Computed values

| compound | space group | method | remark | specific surface energy [J m-2] |
|---|---|---|---|---|
| AlCuSeS(110) surface | I2<sub>1</sub>2<sub>1</sub>2<sub>1</sub> | r2SCAN | - | 0.54 |
| CuK<sub>2</sub>Cl<sub>5</sub>(112) surface | Pnma | r²SCAN+rVV10 | may be polar | 0.28 |
| SnAu<sub>2</sub>K(011) surface | Pnma | r2SCAN | - | 0.42 |
| langasite-type SnGa<sub>5</sub>La<sub>3</sub>O<sub>14</sub>(10-12) surface | - | r2SCAN | - | 1.44 |